Compound; System; Functional; Remark; Result
γ-InSe:Br (R3m) with 2% of Se replaced by Br (3.4 × 10^20 cm^-3); bulk layered crystal, ordered array of neutral dopants, site bonded to 3 In in the upper half of its layer (along z), undoped r2SCAN+rVV10 lattice, site symmetry 3m, no SOC; TASK on r²SCAN+rVV10 geometries; "not checked against measurements; another form is close in energy, and other methods may prefer it"; "ΔE_V on doping (host-core aligned) -0.034 eV; retained spectral weight at the valence band maximum (VBM) 98 %; VBM weight on Br 0.4 %; host-core-aligned shift of the conduction band minimum (CBM) with doping -0.056 eV; retained spectral weight at the conduction band minimum (CBM) 98 %; fraction of the conduction band edge state on bromine 1.0 %"
F-43m SiGe host with sulfur incorporated at 1.56% of the silicon lattice positions (3.7×10²⁰ cm⁻³); non-SOC calculation, atomically ordered alloy, regular array of charge-neutral dopants, local symmetry -43m, undoped lattice constants from r2SCAN; LAK on r²SCAN geometries; "not checked against measurements; another form is close in energy, and other methods may prefer it; its carriers are neither clearly free nor bound"; "ΔE_V on doping (host-core aligned) -0.046 eV; retained spectral weight at the valence band maximum (VBM) 97 %; VBM weight on S 0.7 %"
F-43m InAs host with titanium incorporated at 3.12% of the indium lattice positions (5.6×10²⁰ cm⁻³); periodic array of neutral dopants, undoped r2SCAN+rVV10 lattice, site symmetry -42m, no SOC; TASK on r²SCAN geometries; "not checked against measurements; another form is close in energy, and other methods may prefer it"; "ΔE_V on doping (host-core aligned) -0.094 eV; retained spectral weight at the valence band maximum (VBM) 90 %; VBM weight on Ti 3.4 %; minority-minus-majority spin splitting of the valence band maximum (VBM) 0.026 eV; host-core-aligned shift of the conduction band minimum (CBM) with doping 0.102 eV; retained spectral weight at the conduction band minimum (CBM) 95 %"
In2O3 (Ia-3) with Te on 3.12% of the In sites (9.5×10²⁰ cm⁻³); periodic array of neutral dopants, site beside 6 O, at the undoped r2SCAN lattice, site symmetry 3, no spin-orbit coupling; TASK on r²SCAN geometries; "not checked against measurements; another form is close in energy, and other methods may prefer it"; "ΔE_V on doping (host-core aligned) -0.045 eV; retained spectral weight at the valence band maximum (VBM) 92 %; VBM weight on Te 0.2 %; host-core-aligned shift of the conduction band minimum (CBM) with doping 0.225 eV; retained spectral weight at the conduction band minimum (CBM) 79 %; fraction of the conduction band edge state on tellurium 5.2 %"
ZnSe (F-43m) with Al on 3.12% of the Zn sites (6.9×10²⁰ cm⁻³); periodic array of neutral dopants, at the undoped r2SCAN lattice, no spin-orbit coupling; LAK on r²SCAN geometries; not checked against measurements; "ΔE_V on doping (host-core aligned) -0.065 eV; retained spectral weight at the valence band maximum (VBM) 97 %; VBM weight on Al 0.1 %; host-core-aligned shift of the conduction band minimum (CBM) with doping -0.061 eV; retained spectral weight at the conduction band minimum (CBM) 99 %; fraction of the conduction band edge state on aluminum 2.1 %"
La-substituted InGaZnO4 (R3m, 11.1% of the In sublattice, 1.4×10²¹ cm⁻³); crystalline, Ga and Zn in distinct layers, ordered neutral dopants, lattice constants fixed at pristine r2SCAN values, SOC neglected; HSE06 on r²SCAN geometries; not checked against measurements; "ΔE_V on doping (host-core aligned) 0.005 eV; retained spectral weight at the valence band maximum (VBM) 97 %; VBM weight on La 0.2 %; host-core-aligned shift of the conduction band minimum (CBM) with doping 0.164 eV; retained spectral weight at the conduction band minimum (CBM) 94 %; fraction of the conduction band edge state on lanthanum 0.4 %"
F-43m InAs host with calcium incorporated at 1.56% of the indium lattice positions (2.8×10²⁰ cm⁻³); neutral dopants in a periodic supercell, lattice constants fixed at the undoped r2SCAN+rVV10 values, without SOC; LAK on r²SCAN geometries; not checked against measurements; "ΔE_V on doping (host-core aligned) 0.016 eV; retained spectral weight at the valence band maximum (VBM) 97 %; VBM weight on Ca 1.1 %; host-core-aligned shift of the conduction band minimum (CBM) with doping 0.054 eV; retained spectral weight at the conduction band minimum (CBM) 96 %; fraction of the conduction band edge state on calcium 0.1 %"
2H-MoTe2 (P63/mmc) with Ti on 4.17% of the Mo sites (5.4×10²⁰ cm⁻³); bulk layered crystal, periodic array of neutral dopants, at the undoped r2SCAN+rVV10 lattice, site symmetry mm2, no spin-orbit coupling; LAK on r²SCAN+rVV10 geometries; "not checked against measurements; another form is close in energy, and other methods may prefer it"; "ΔE_V on doping (host-core aligned) 0.100 eV; retained spectral weight at the valence band maximum (VBM) 70 %; VBM weight on Ti 4.2 %; minority-minus-majority spin splitting of the valence band maximum (VBM) 0.228 eV; host-core-aligned shift of the conduction band minimum (CBM) with doping 0.030 eV; retained spectral weight at the conduction band minimum (CBM) 93 %"
GaSb (F-43m) with Al on 3.12% of the Ga sites (5.5×10²⁰ cm⁻³); periodic array of neutral dopants, at the undoped r2SCAN+rVV10 lattice, no spin-orbit coupling; TASK on r²SCAN geometries; not checked against measurements; "ΔE_V on doping (host-core aligned) -0.011 eV; retained spectral weight at the valence band maximum (VBM) 100 %; VBM weight on Al 0.3 %; host-core-aligned shift of the conduction band minimum (CBM) with doping 0.048 eV; retained spectral weight at the conduction band minimum (CBM) 98 %; fraction of the conduction band edge state on aluminum 0.3 %"
H:MgZnO2 (Pmc2₁) at [H] = 6.6×10²⁰ cm⁻³, i.e. 1.56% of the O sites; ordered alloy, periodic array of neutral dopants, site beside 2 Mg and 2 Zn, at the undoped r2SCAN lattice, site symmetry m, no spin-orbit coupling; TASK on r²SCAN geometries; "not checked against measurements; another form is close in energy, and other methods may prefer it"; "ΔE_V on doping (host-core aligned) -0.012 eV; retained spectral weight at the valence band maximum (VBM) 92 %; VBM weight on H 0.0 %; host-core-aligned shift of the conduction band minimum (CBM) with doping 0.035 eV; retained spectral weight at the conduction band minimum (CBM) 98 %; fraction of the conduction band edge state on hydrogen 1.1 %"
bulk AlSb (F-43m) in which Se substitutes for 6.25% of the Sb (N_Se = 1.1×10²¹ cm⁻³); neutral dopants in a periodic supercell, lattice constants fixed at the undoped r2SCAN+rVV10 values, without SOC; DFT-r2SCAN; not checked against measurements; "ΔE_V on doping (host-core aligned) -0.104 eV; retained spectral weight at the valence band maximum (VBM) 93 %; VBM weight on Se 1.5 %; host-core-aligned shift of the conduction band minimum (CBM) with doping -0.143 eV; retained spectral weight at the conduction band minimum (CBM) 63 %; fraction of the conduction band edge state on selenium 9.9 %"
P63mc phase of ZnO incorporating 2.6×10²¹ Hf atoms per cm³ in place of 6.25% of its Zn atoms; periodic impurity array (q = 0), undoped r2SCAN latt. params., site sym. 3m, w/o SOC; TASK on r²SCAN geometries; "not checked against measurements; another form is close in energy, and other methods may prefer it"; "ΔE_V on doping (host-core aligned) 0.043 eV; retained spectral weight at the valence band maximum (VBM) 62 %; VBM weight on Hf 0.1 %; host-core-aligned shift of the conduction band minimum (CBM) with doping -0.339 eV; retained spectral weight at the conduction band minimum (CBM) 93 %; fraction of the conduction band edge state on hafnium 2.6 %"
ZnTe (F-43m) with P on 1.56% of the Te sites (2.8×10²⁰ cm⁻³); periodic array of neutral dopants, at the undoped r2SCAN+rVV10 lattice, no spin-orbit coupling; LAK on r²SCAN geometries; not checked against measurements; "ΔE_V on doping (host-core aligned) 0.028 eV; retained spectral weight at the valence band maximum (VBM) 98 %; VBM weight on P 1.9 %; host-core-aligned shift of the conduction band minimum (CBM) with doping 0.006 eV; retained spectral weight at the conduction band minimum (CBM) 99 %; fraction of the conduction band edge state on phosphorus 0.8 %"